clean Mo(110), Mo(CO)6 adsorbed on a full inhibitor layer of butylamine (bound by BuNH2 → C4H10N* + ½ H2; 5.9 per nm²), less one molecule per cell,, 1.54 nm² supercell, gas pressure 10 Pa
functional: transition-state theory on optB88-vdW//r2SCAN+rVV10
remark: not checked against measurements; it binds more strongly between the inhibitors; its electronic state is in doubt; with estimated vibrations
log10 of the equilibrium site occupancy (fraction of sites) by the intact molecule at 250 °C, neglecting reactions: -7.0

RuAl [Pm-3m], free-standing 0.48 nm diameter [100] nanowire, 4 atoms per repeat, as Al2Ru2
functional: PBEsol + non-self-consistent spin-orbit coupling on rescaled r2SCAN geometries
density of states at the Fermi level: 0.829 states/(eV atom)

H2F3⁻-induced splitting of Ge(SiH3)(OH)2-SiH3 (SiGe model cluster) at its Ge–Si bond under aqueous conditions, with 3 extra water molecules treated explicitly, 1 mol L⁻¹ etchant, direct pathway involving no adduct
functional: PBE0-D3(BJ)/SMD//B3LYP-D4
remark: this method missed its lab check; the change with temperature is unreliable; ωB97M-V's barriers for Ge and SiGe are far above those from measured etch rates
log₁₀(k_TST/s⁻¹) per bond (80 °C, [etchant] = 1 M): -9.1

(101)-oriented alpha-cristobalite SiO2 with 4.9 Q3 Si-OH surface sites per nm², gain peak (mostly the symmetric C-H stretch of CH3 bonded to O) in the infrared difference spectrum (after less before, reacting groups only, field normal to the surface, 20 cm-1 line width) of the step O-H* + SiPh(OMe)3 → O-SiPh(OMe)2* + MeOH, cell area 1.6 nm²
functional: r2SCAN+rVV10
remark: such values missed their lab check in r2SCAN+rVV10; the product may have lower forms
harmonic wavenumber: 3015 1/cm